{"formula": "C10H10Br2N2Pd", "sg": "C2/m", "case": "under biaxial strain of -1% in the (100) plane", "xc": "r²SCAN+rVV10", "remark": "doubtful", "orientationally averaged effective hole mass (harmonic average) [m0]": 3.587}
{"formula": "C6H8N8O8", "sg": "C2/m", "case": "at 3 GPa", "xc": "rVV10", "orientationally averaged effective hole mass (harmonic average) [m0]": 1.090}
{"formula": "MgHg2Be2Te5", "sg": "Imm2", "xc": "GGA-PBEsol", "orientationally averaged effective hole mass (harmonic average) [m0]": 0.195}
{"formula": "C2H4N2S2", "sg": "P2_1/c", "case": "at 2 GPa", "xc": "DFT-LDA", "remark": "doubtful", "orientationally averaged effective hole mass (harmonic average) [m0]": 2.261}
{"formula": "F", "sg": "Fmmm", "case": "at 6 GPa", "xc": "r²SCAN+rVV10", "remark": "doubtful", "orientationally averaged effective hole mass (harmonic average) [m0]": 2.476}
{"formula": "double perovskite Ca2LaTaO6", "xc": "GGA-PBEsol", "orientationally averaged effective hole mass (harmonic average) [m0]": 3.154}
{"formula": "Na6PNbS8", "sg": "P-4m2", "xc": "r²SCAN", "remark": "doubtful", "orientationally averaged effective hole mass (harmonic average) [m0]": 7.931}
{"formula": "paraelectric LiTaO3", "xc": "GGA-PBEsol", "orientationally averaged effective hole mass (harmonic average) [m0]": 1.699}
{"formula": "In2SeS", "sg": "Cm", "xc": "TASK", "orientationally averaged effective hole mass (harmonic average) [m0]": 0.408}
{"formula": "As4GeS8", "sg": "F-43m", "case": "at 4.5 GPa", "xc": "r²SCAN", "orientationally averaged effective hole mass (harmonic average) [m0]": 0.592, "median photon energy of the optical transitions [eV]": 3.924}
{"formula": "SrO2", "sg": "C2/c", "case": "+1.5% [010]/[001] shear strain", "xc": "vdW-DF-cx", "remark": "doubtful: the differences between the cells may be largely numerical noise or rounding", "orientationally averaged effective hole mass (harmonic average) [m0]": 1.742}
{"formula": "Sc2SiO5", "sg": "Pnma", "xc": "GGA-PBEsol", "remark": "doubtful", "orientationally averaged effective hole mass (harmonic average) [m0]": 4.676}
{"formula": "C4H6N2O4", "sg": "P-1", "xc": "rVV10", "remark": "doubtful", "orientationally averaged effective hole mass (harmonic average) [m0]": 3.278}
{"formula": "Ge4Se3Te", "sg": "Pm", "case": "uniaxial [010] strain of +1.6%", "xc": "rev-vdW-DF2", "orientationally averaged effective hole mass (harmonic average) [m0]": 0.324, "strain energy [meV per atom]": 0.921, "uniaxial stress (tension positive) [GPa]": 0.732}
{"formula": "C6H18N8O6Te2", "sg": "P-1", "xc": "rVV10", "remark": "doubtful", "orientationally averaged effective hole mass (harmonic average) [m0]": 7.638}
{"formula": "Li3PSe4", "sg": "Pmn2_1", "xc": "r²SCAN", "orientationally averaged effective hole mass (harmonic average) [m0]": 1.165}